First-principles data

formula	space group	theory	result
YBiSiO5	Pbca	DFT-r2SCAN	electron mass (along c) 0.90 m_e; electron mass (along a) 1.3 m_e; electron mass (along b) 1.5 m_e
C₁₂H₁₇N₃O₂S	Pc	r²SCAN+rVV10	electron mass (at 4° from the normal to the ab plane) 2.6 m_e; electron mass (along b) 5.3 m_e; electron mass (at 4° from a) 7.6 m_e
Na3DyCl6	P21/c	r²SCAN+rVV10	electron mass (at 18° from a) 4.3 m_e; electron mass (at 18° from the normal to the ab plane) 9.0 m_e; electron mass (along b) 11 m_e
Mo₂ScLiO₈	P3̄m1	DFT-r2SCAN	electron mass (in the ab plane) 1.2 m_e